DFT results

We ran MACE-MPA-0 (machine-learned potential) on Ge6SiC in R3m, No. 160 (+1% uniaxial strain along [0001]) and found that its energy relative to the unstrained cell is 0.696 meV/atom and its uniaxial stress, positive in tension is 1.100 GPa.
When InGaY2N4 in R3m, No. 160 (+1.2% uniaxial strain along [11-20]) is calculated with GGA-PBEsol, the energy relative to the unstrained cell is 0.834 meV/atom and the uniaxial stress, positive in tension is 1.403 GPa.
We ran r²SCAN on Cd4SSe2Te in R3m, No. 160 (-1% biaxial strain in the (10-10) plane) and found that its energy relative to the unstrained cell is 1.277 meV/atom and its mean in-plane stress, positive in tension is -0.699 GPa.
We ran PET-OMat-S+D3(BJ) (machine-learned potential) on Sc4In3N7 in R3m (-4.5% uniaxial strain along [0001], other dimensions held) and found that its energy relative to the unstrained cell is 27.64 meV/atom and its uniaxial stress, positive in tension is -16.99 GPa.
When Ba2In2O5 in Ima2 (+2.4% uniaxial strain along [100], other dimensions held) is calculated with PET-MAD-S 1.6 (machine-learned potential), the energy relative to the unstrained cell is 4.548 meV/atom and the uniaxial stress, positive in tension is 3.462 GPa.
We ran GGA-PBEsol on Fr2CuAgTiS4 in C222, No. 21 (-2% uniaxial strain along [010]) and found that its energy relative to the unstrained cell is 1.295 meV/atom and its uniaxial stress, positive in tension is -0.822 GPa.
When HgO in P3221 (+1.6% uniaxial strain along [0001]) is calculated with DFT-LDA, the energy relative to the unstrained cell is 0.544 meV/atom and the uniaxial stress, positive in tension is 0.714 GPa.
When ZnAlAsS in R3m, No. 160 (-1.2% biaxial strain in the (0001) plane) is calculated with GGA-PBEsol, the energy relative to the unstrained cell is 3.319 meV/atom and the mean in-plane stress, positive in tension is -1.908 GPa.
When cubic HgTe in F-43m, No. 216 (-2.4% biaxial strain in the (001) plane) is calculated with r²SCAN, the energy relative to the unstrained cell is 4.917 meV/atom and the mean in-plane stress, positive in tension is -0.951 GPa.
We ran MACE-MPA-0 (machine-learned potential) on Mg7S2Se3Te2 in R3m, No. 160 (+1% biaxial strain in the (0001) plane) and found that its energy relative to the unstrained cell is 1.439 meV/atom and its mean in-plane stress, positive in tension is 0.818 GPa.
When MgCdZnO3 in P3m1, No. 156 (-1.5% biaxial strain in the (0001) plane, other dimensions held) is calculated with GGA-PBEsol, the energy relative to the unstrained cell is 5.106 meV/atom and the mean in-plane stress, positive in tension is -4.034 GPa.
We ran GFN1-xTB (tight binding) on 4H-SiC in P63mc, No. 186 (+1.6% uniaxial strain along [11-20]) and found that its energy relative to the unstrained cell is 3.112 meV/atom and its uniaxial stress, positive in tension is 5.493 GPa.
When Cd3Zn2Se2Te3 in Imm2, No. 44 (-1% biaxial strain in the (010) plane) is calculated with GGA-PBEsol, the energy relative to the unstrained cell is 1.445 meV/atom and the mean in-plane stress, positive in tension is -0.797 GPa.
When Ge2Si in P3m1, No. 156 (-2.25% biaxial strain in the (0001) plane) is calculated with DFT-LDA, the energy relative to the unstrained cell is 14.01 meV/atom and the mean in-plane stress, positive in tension is -4.800 GPa.
When Pb2MgSnTe4 in R3m, No. 160 (+2% biaxial strain in the (11-20) plane, other dimensions held) is calculated with GGA-PBEsol, the energy relative to the unstrained cell is 7.849 meV/atom and the mean in-plane stress, positive in tension is 1.922 GPa.
We ran GGA-PBEsol on Ag6AsPS8 in Pm, No. 6 (-2.4% uniaxial strain along [100]) and found that its energy relative to the unstrained cell is 1.371 meV/atom and its uniaxial stress, positive in tension is -0.376 GPa.
When 2H-WSe2 (+1.5% shear strain between [11-20] and [0001]) is calculated with PET-OMAD-S+D3(BJ) (machine-learned potential), the energy relative to the unstrained cell is 0.367 meV/atom and the shear stress is 0.411 GPa.
We ran SCAN+rVV10 on ScGaAl2N4 in P-42m, No. 111 (+1% biaxial strain in the (001) plane) and found that its energy relative to the unstrained cell is 1.510 meV/atom and its mean in-plane stress, positive in tension is 2.004 GPa.
We ran PBEsol+U on cubic Cu3N (+2.4% biaxial strain in the (110) plane, other dimensions held) and found that its energy relative to the unstrained cell is 11.97 meV/atom and its mean in-plane stress, positive in tension is 5.446 GPa.
We ran r²SCAN on HfZr2C3 in P3m1, No. 156 (-0.8% biaxial strain in the (0001) plane) and found that its energy relative to the unstrained cell is 1.613 meV/atom and its mean in-plane stress, positive in tension is -2.007 GPa.
We ran CHGNet 0.3.0 (machine-learned potential) on LiSnBr3 in P21/m, No. 11 (+3.38% shear strain between [100] and [010]) and found that its energy relative to the unstrained cell is 0.108 meV/atom and its shear stress is 0.033 GPa.
When CoMn3Ni4 in P4/mmm, No. 123 (+2.4% uniaxial strain along [110]) is calculated with MEAM (force field) (remark: not the ground state), the energy relative to the unstrained cell is 2.685 meV/atom and the uniaxial stress, positive in tension is 3.144 GPa.
We ran PET-OMat-S (machine-learned potential) on Cs2Pb2I2Cl3Br in Amm2, No. 38 (+5.4% shear strain between [100] and [001]) and found that its energy relative to the unstrained cell is 1.693 meV/atom and its shear stress is 0.250 GPa.
When HfSn3O8 in P-4m2, No. 115 (-0.5% uniaxial strain along [001]) is calculated with SevenNet-l3i5+D3(BJ) (machine-learned potential), the energy relative to the unstrained cell is 0.131 meV/atom and the uniaxial stress, positive in tension is -0.597 GPa.
When SrCaGe2Se4 in P2/m, No. 10 (+2.4% biaxial strain in the (001) plane, other dimensions held) is calculated with optB88-vdW, the energy relative to the unstrained cell is 10.21 meV/atom and the mean in-plane stress, positive in tension is 2.517 GPa.
When Cs2SeI4 in I4/mmm, No. 139 (+1.5% biaxial strain in the (001) plane) is calculated with DFT-LDA, the energy relative to the unstrained cell is 0.946 meV/atom and the mean in-plane stress, positive in tension is 0.242 GPa.
We ran PET-OMAD-S (machine-learned potential) on Pb3Sn2S4Se in R3m, No. 160 (+0.8% biaxial strain in the (0001) plane) and found that its energy relative to the unstrained cell is 0.575 meV/atom and its mean in-plane stress, positive in tension is 0.455 GPa.
We ran PBEsol+D3(BJ) on Cu2ZnSnS4 in I-4, No. 82 (-3% uniaxial strain along [001]) and found that its energy relative to the unstrained cell is 2.700 meV/atom and its uniaxial stress, positive in tension is -1.418 GPa.
We ran MACE-MPA-0 (machine-learned potential) on Ba10CaLa in I4/mmm, No. 139 (-2% biaxial strain in the (100) plane) and found that its energy relative to the unstrained cell is 3.782 meV/atom and its mean in-plane stress, positive in tension is -0.545 GPa.
We ran GGA-PBEsol on AgGaTe2 in I-42d, No. 122 (+3% biaxial strain in the (110) plane) and found that its energy relative to the unstrained cell is 13.34 meV/atom and its mean in-plane stress, positive in tension is 2.345 GPa.
We ran PET-OMat-S+D3(BJ) (machine-learned potential) on chalcopyrite CuGaSe2 (+2.25% biaxial strain in the (110) plane) and found that its energy relative to the unstrained cell is 8.378 meV/atom and its mean in-plane stress, positive in tension is 2.704 GPa.
We ran MACE-MPA-0 (machine-learned potential) on CdZnIn4O8 in R3m, No. 160 (+1.6% biaxial strain in the (0001) plane, other dimensions held) and found that its energy relative to the unstrained cell is 6.694 meV/atom and its mean in-plane stress, positive in tension is 4.657 GPa.